Computed values

| formula | functional | remark | result |
|---|---|---|---|
| Ga in place of one Mo atom 1.4 Å below the Mo(100) surface | BEEF-vdW on rescaled rev-vdW-DF2 geometries | the same calculation in rev-vdW-DF2 missed its lab check on pure metals | energy change on replacing one molybdenum atom with gallium drawn from gaseous GaH$_{3}$ less 3/2 H$_{2}$, the removed atom going to solid molybdenum -1.00 eV |
| one Ge atom filling a single Rh vacancy 4.3 Å beneath the Al/Rh-terminated (110) facet of RhAl | rev-vdW-DF2 | this method missed its lab check on pure metals | reaction energy ΔE for host + Ge(s) → Ge-substituted host + Rh(s) 3.64 eV |